hydroxylated α-cristobalite SiO2(101) (single silanols, 4.9 OH/nm²), band of the bend of OH bonded to Hf and Si (mixed with the Si-O stretch of OH bonded to Si; bend of OH bonded to Si; the higher in wavenumber of 2 such; 2 modes per cell) at the reacting site before the step Hf-O-H* + TiCl4 → Hf-O-TiCl3* + HCl (earlier: HfCl4 binds at O-H and loses Cl as HCl, then H2O replaces the grafted group's Cl with OH, releasing HCl (three times)), computational cell 1.6 nm² in area | r2SCAN+rVV10 (remark: such values missed their lab check in r2SCAN+rVV10) | harmonic wavenumber (intensity-weighted mean): 1003 cm-1
(0001)-oriented β-Si3N4 with 6.0 NH2 and 6.0 NH surface species per nm², band of the rock of NH2 bonded to Si (mixed with the motion of the slab's own bonds; one mode per cell) at the reacting site before the step N-Hf(NH2)(NMe2)2* + NH3 → N-Hf(NH2)2(NMe2)* + HNMe2 (earlier: Hf(NMe2)4 binds at N-H and loses NMe2 as HNMe2, then NH3 replaces the grafted group's NMe2 with NH2, releasing HNMe2), computational cell 1.5 nm² in area | rev-vdW-DF2 (remark: such values missed their lab check in r2SCAN+rVV10) | harmonic wavenumber: 937 cm-1
a-HfO2 terminated by OH at an areal density of 6.7 nm⁻², band of the rock of CH3 bonded to Si (the highest in wavenumber of 3 such; 3 modes per cell) at the reacting site after the step O-H* + SiMe3(NMe2) → O-SiMe3* + HNMe2, computational cell 1.2 nm² in area | r2SCAN+rVV10 (remark: such values missed their lab check in r2SCAN+rVV10; one small patch, and a learned potential made the glass; the product may have lower forms) | harmonic wavenumber (intensity-weighted mean): 844 cm-1 | harmonic wavenumber with D in place of H: 724 cm-1